formula & case & method & remark & weakening of adsorption relative to the clean surface (positive if weaker) [eV] \\
\hline
HCOO on C6H6-precovered Mo(321) (1.2 C6H6/nm²) & slab cell with a surface area of 1.67 nm² & RPBE//rev-vdW-DF2 & the same calculation in rev-vdW-DF2 missed its lab check on clean surfaces; the clean surface's cell may differ in width & 0.11 \\
Rh(EtCp)(cod) adsorbed on Rh(111) precovered with 5.7 NH per nm² & 1.57 nm² cell, cod: 1,5-cyclooctadiene & r2SCAN+rVV10//rev-vdW-DF2 & the same calculation in rev-vdW-DF2 missed its lab check on clean surfaces; the slab's lower magnetic state isn't used; it binds differently on the clean surface & 0.70 \\